Simulation summary

Q: What does PBEsol give for ordered LaAl0.75Ga0.25 (Cm)?
A: The mean interatomic distance between gallium and its 2 nearest neighbouring atoms is 2.589 Å and the mean interatomic distance between aluminum and its 2 nearest neighbouring atoms is 2.607 Å.

Task: estimate the r2SCAN result for GaB2AlN3As (Pm).
Answer: mean interatomic distance between gallium and its 2 nearest neighbouring atoms 2.023 Å and mean interatomic distance between boron and its 2 nearest neighbouring atoms 1.597 Å